Computed values

[PBEsol] chalcopyrite-type CuPN2, (110)-plane biaxial strain: -0.8%: static dielectric constant ε_0 = 11.0
[r2SCAN] ordered BaYAgS2Te0.5Se0.5 [#38]: static dielectric constant ε_0 = 17.3